Computed values

Formula; Space group; Case; Method; Remark; Result
Mg6 cluster on Rh(111); -; most favorable lying-down configuration; DFT (PBEsol); -; "shortest Mg-Mg distance within the cluster 3.03 Å; shortest distance to a surface Rh atom 2.48 Å; net Bader charge on the cluster 6.21 e; net Hirshfeld spin moment on the cluster 0.0 μB; adhesion energy against the free cluster frozen in this shape (positive if bound) 13.74 eV"
alpha-Al2O3; No. 167; Ru dopant on an Al site (Ru(Al)), charge +1, spin 1, about C1 symmetry, nucleus: Al with 6 O at 1.83 to 2.02 Å, 2.85 Å from the atom with the most spin; PBEsol on HSE06 geometries; -; "quadrupole coupling eQVzz/h of ²⁷Al -2.63 MHz; net spin on the atom (in its Voronoi cell) 0.005 electrons"
In-Ga-Zn oxide (amorphous, 1:1:4 metal atomic ratio); -; "16 O atoms (those within 4 Å of the defect) at an O vacancy with one H 2.1 Å away (charge -1; as H on metal; the missing O was bonded to 1 Ga and 2 Zn; the metals nearest to the vacant site are Ga at 1.5 Å, Zn at 1.6 Å, Zn at 1.9 Å, Ga at 3.3 Å and Zn at 3.4 Å)"; r2SCAN meta-GGA; "not checked against measurements; a learned potential made the glass; it may ionize in a larger cell; metals trap two of the electrons, and in HSE06 such forms are almost never as stable as charge +1; without the cell's charged background, about 0.2 eV higher per unit of positive charge"; mean initial-state O 1s binding-energy shift (relative to the same atoms without the defect) -0.14 eV
(Zn + W)-doped rutile TiO2 (16-f.u. cell, Ti sites substituted with 1 Zn and 1 W); -; lowest-energy arrangement found, fully relaxed cell, space group Fmm2, ideal rutile cell axes a ≤ b, monodomain at 0 K, strain held fixed; r²SCAN+rVV10 with PBEsol's Born charges and ε∞; "this method missed its lab check; functionals disagree over twofold along one direction; undoped rutile TiO2 comes out much too soft"; "lowest principal static permittivity 285; middle principal static permittivity 364; highest principal static permittivity 399"
rearranged bare monoclinic ZrO2(001) after replacement of 2.8 O/nm² with 2 Cl each; -; reaction O(surface) + Cl2(g) → 2 Cl(surface) + 1/2 O2(g), surface area of 1.07 nm² per cell; RPBE//r²SCAN+rVV10; "not checked against measurements; a rebuilt layer, which a real surface needn't reach"; mean reaction energy (from zero up to this coverage) -0.50 eV
adsorbed AlCl3 on CoAl(110) (mixed Al/Co termination, Cl precoverage 6.6 nm⁻²); -; in-plane cell area 0.91 nm²; RPBE//rev-vdW-DF2; "the same calculation in rev-vdW-DF2 missed its lab check on clean surfaces; the layer rearranges into a higher form than its reference, and a lower one may exist; an adsorbed state may be short-lived; it may split as it lands"; change in adsorption energy from the clean surface (positive if weaker) 1.48 eV
amorphous In-Ga oxide (In:Ga = 1:1); -; hydroxyl's H at interstitial H (charge +1); r2SCAN meta-GGA; "such values missed their lab check, which had only other elements; a learned potential made the glass; some sites include a lasting rearrangement of the glass"; "size of the quadrupole coupling C_Q of ²H (mean over 32 sites) 0.222 MHz; size of the quadrupole coupling C_Q of ²H (lowest of 32 sites) 0.055 MHz; size of the quadrupole coupling C_Q of ²H (highest of 32 sites) 0.297 MHz; scatter (1σ) of the size of the quadrupole coupling C_Q of ²H (over 32 sites) 0.057 MHz; size of the quadrupole coupling C_Q of ²H (mean over the 5 sites where its O is bonded to 2 In) 0.252 MHz; size of the quadrupole coupling C_Q of ²H (mean over the 9 sites where its O is bonded to 2 In and 1 Ga) 0.210 MHz"
bare (111)-oriented copper surface; -; "N atom (in NH2; bonded to 2 H, and to 2 Cu of the surface; one of 2 alike) of the adsorbed product of the step N2H4 → NH2* + NH2* (N2H4 dissociates at its N-N bond), adsorption density 1.14 nm⁻²"; r²SCAN on r²SCAN+rVV10 geometries; the product may have lower forms; "Bader charge of N (ground state) -1.25 e; Bader charge of N (with the core hole, counting its charge) -1.23 e; adsorbate's gain of Bader electrons with the core hole (which overstates the charge transfer) 0.57"
Mo(110) with no preadsorbed species; -; "band of the C-H stretch of CH3 bonded to N (the higher in wavenumber of 2 such; 2 modes per cell) at the reacting site before the step NMe2* → NMe* + CH3* (earlier: NMe2 is adsorbed alone), in-plane cell area of 1.1 nm²"; DFT (PBEsol); not checked against measurements; infrared intensity (per cell, field normal to the surface) 48 km/mol
gaseous Hf(SH); -; name: (sulfanyl)hafnium; binary-encounter-Bethe (BEB) theory on Hartree-Fock orbitals with an ωB97M-V threshold; "not checked against measurements; its ionization threshold is unsure"; "total electron-impact ionization cross section at 8 eV 0.630 Å²; total electron-impact ionization cross section at 10 eV 1.88 Å²; total electron-impact ionization cross section at 12 eV 3.19 Å²"
[Ru(C2HO4)(H2O)5]⁺ = [Ru(C2O4)(H2O)4] + H2O + H⁺ (aqueous); -; ligand, in any protonation state: oxalate; ωB97M-V/SMD//B3LYP-D4 with no outer waters and a literature proton hydration energy; "this method missed its lab check; the method's mean absolute error on like measurements is 4.1 log units"; "pKa at 25 °C -3.0; standard Gibbs energy of reaction at 25 °C -17.0 kJ/mol"
amorphous Ga-Zn-O with Ga:Zn = 2:1; -; "Ga atom (bonded to 4 O; 3.52 Å from the defect) at an O vacancy holding one H (charge -1; as H on metal; the missing O was bonded to 3 Ga; nearest metals Ga at 1.7 Å, Ga at 1.8 Å, Ga at 2.2 Å, Zn at 2.9 Å and Ga at 3.1 Å)"; r2SCAN meta-GGA; "such values missed their lab check; a learned potential made the glass; metals trap two of the electrons"; "quadrupole coupling C_Q of ⁷¹Ga 14.0 MHz; field-gradient asymmetry η 0.69"
IrAl/Hf0.5Zr0.5O2/IrAl capacitor (polar Pca2_1 (001) film, (110) electrodes, short-circuited); -; thickness = 8 cation planes, ordered alloy configuration, misfit strain applied to the CsCl-type IrAl electrodes, abrupt interfaces and a single domain assumed, polarization w.r.t. nonpolar cubic fluorite; RPBE on r²SCAN+rVV10 geometries; "the same calculation in r2SCAN+rVV10 missed its lab check; includes any change in the interface's bonding"; change in the electron barrier on polarization switching (pointing away from the electrode minus toward it) -0.29 eV
ordered Hf0.5Zr0.5O2; No. 4; Rh dopant on a Hf site (Rh(Hf)), ordered alloy; r²SCAN with HSE06 band edges; "less sure for a partly filled d or f shell; the host's gap may be too narrow"; "transition level above valence band (+2/+1) 0.80 eV; transition level below conduction band (+2/+1) 4.91 eV; transition level above valence band (+1/0) 1.37 eV; transition level below conduction band (+1/0) 4.33 eV; transition level above valence band (0/-1) 2.07 eV; transition level below conduction band (0/-1) 3.64 eV"
cleavage of the Si–Si bond in the Si cluster model SiH2(OH)-SiH(SiH3)2 by aqueous HF2⁻; -; 3 additional explicit H₂O, etchant at 1 mol L⁻¹, associative reaction path; r²SCAN-D4/SMD//B3LYP-D4; this method missed its lab check; Gibbs energy of the second intermediate relative to the separated reactants (with the bond broken and a new group on the center, 25 °C) 25.8 kJ/mol
amorphous In-Ga-Zn oxide (In:Ga:Zn = 5:1:6); -; "In atom (neighbours O at 2.14, 2.14, 2.17, 2.20, 2.25 and 2.25 Å; nearest metal Zn at 2.89 Å; 5.0 Å from the defect) at an O vacancy holding one H (charge 0; as H on metal; the missing O was bonded to 1 In, 1 Ga and 1 Zn; nearest metals Zn at 1.7 Å, Ga at 1.8 Å, In at 2.3 Å, Zn at 3.4 Å and Zn at 3.5 Å)"; LAK on r²SCAN geometries; "not checked against measurements; a learned potential made the glass; it may ionize in a larger cell; the isotropic part lacks core polarization; this form is never the stable one in HSE06"; "isotropic ¹¹⁵In hyperfine coupling 94.0 MHz; principal ¹¹⁵In hyperfine value (smallest in size) 88.0 MHz; principal ¹¹⁵In hyperfine value (middle in size) 89.0 MHz; principal ¹¹⁵In hyperfine value (largest in size) 105 MHz"
β-Si3N4(0001) with 6.0 NH2 and 6.0 NH per nm²; -; "N atom (in Cl5H5HfN3Si2; bonded to 2 H, Si and Hf; donating an H bond to Cl) of the adsorbed product of the step Hf-N-H* + Si2Cl6 → Hf-N-Si(SiCl3)Cl2* + HCl (earlier: HfCl4 binds at N-H and loses Cl as HCl, then NH3 replaces the grafted group's Cl with NH2, releasing HCl (three times); SiCl3 = trichlorosilyl), coverage 0.67 per nm²"; r²SCAN on r²SCAN+rVV10 geometries; the product may have lower forms; "Bader charge of N (ground state) -1.53 e; Bader charge of N (with the core hole, counting its charge) -1.39 e; adsorbate's gain of Bader electrons with the core hole (which overstates the charge transfer) 0.18"
hexagonal La2O3(0001) hydroxylated to 10.0 OH groups/nm²; -; "Al atom (in C3H7AlO; bonded to O, and to 3 O of the surface) of the adsorbed product of the step O-H* + O-AlMe(OiPr)* → (O)2Al(OiPr)* + CH4 (earlier: AlMe2(OiPr) monomer binds at O-H and loses Me as CH4), adsorption density 0.83 nm⁻²"; r²SCAN ΔSCF on r²SCAN+rVV10 geometries; "not checked against measurements; one of several forms of this termination; the surface is metastable, as it has a lower form; the product may have lower forms"; initial-state part of the Al 2p3/2 shift (relative to Al bonded to O and 2 C in gaseous AlMe2(OiPr)) -1.68 eV
subsurface N interstitial at the Si-terminated IrSi(011) surface; -; axes b < a < c, N adlayer of 5.1 atoms/nm² (4 per cell), minimum-energy site at depth 2.15–4.3 Å for the most weakly bound atom, with the rest left on the surface; RPBE on rescaled rev-vdW-DF2 geometries; "the same calculation in rev-vdW-DF2 missed its lab check on pure metals; the layer reconstructs the surface, and other reconstructions may be lower; a whole plane shifted sideways, so it may depend on the slab's size; reference state: metastable, as a structure with two adatoms bonded lies lower"; energy relative to N on the surface 0.89 eV
one Cs atom on free-standing monolayer 1T-PtS2 with two S vacancies, one in each face and as close as they can be; -; -; HSE06+rVV10 on r²SCAN+rVV10 geometries; "the same calculation in r2SCAN+rVV10 missed its lab check; the empty opening is metastable"; "binding energy (at its deepest site, against the free atom, positive if bound) 3.77 eV; energy relative to the free atom (at the transition state for passing through) 0.66 eV; energy relative to an adatom on the pristine sheet (at its deepest site) -1.47 eV; energy relative to an adatom on the pristine sheet (at the transition state for passing through) 2.97 eV"
In-Ga-Zn oxide (amorphous, 3:1:1 metal atomic ratio); -; "O atom (bonded to 3 In and 1 Ga; 3.99 Å from the defect) at interstitial H (charge +1; as a hydroxyl; nearest metals In at 2.5 Å, Ga at 2.6 Å, Zn at 2.6 Å, In at 2.6 Å and In at 2.7 Å)"; r2SCAN meta-GGA; "such values missed their lab check; a learned potential made the glass"; "quadrupole coupling C_Q of ¹⁷O 1.48 MHz; field-gradient asymmetry η 0.57"
vdW bilayer of GaS with zero twist angle and AbbA BccB stacking; -; +4% in-plane biaxial strain, sites labeled bottom to top, uppercase for anions and lowercase for cations; HSE06 on r²SCAN+rVV10 geometries; not checked against measurements; "valence band maximum relative to the vacuum above (at 0.14 of the way from Γ to K) -6.291 eV; share of the valence band maximum on layer 1 from the bottom 51 %; share of the valence band maximum on layer 2 from the bottom 49 %; conduction band minimum relative to the vacuum above (at Γ) -4.051 eV; share of the conduction band minimum on layer 1 from the bottom 47 %; share of the conduction band minimum on layer 2 from the bottom 53 %"
gas-phase silylation reaction MoF5 + SiHCl3 → Mo(SiCl3)F4 + HF; -; -; ωB97M-V//ωB97X-D3(BJ) (ωB97X-V for some structures); not checked against measurements; activation enthalpy at 298 K (from separated reactants, doublet path) 153.7 kJ/mol
bare GaAs film surface, (110) orientation; -; reaction NH3 → NH2* + H* (dissociative adsorption), A = 1.35 nm² per surface cell; HSE06-D3(BJ)//r²SCAN+rVV10; r2SCAN+rVV10 missed its lab check on barriers; "activation barrier (from the adsorbed state) 2.19 eV; transition-state energy (relative to the separated reactants) 0.84 eV; reverse barrier 0.57 eV"